| compound | symmetry | method | remark | result |
|---|---|---|---|---|
| TiCo$_2$Ni | P4/mmm | HSE06 | doubtful: it includes the strain energy of another functional's geometry | formation energy -0.34 eV/atom |
| HfZrSnSe6 | P312 | B1WC | - | computed smallest direct gap 0.987 eV |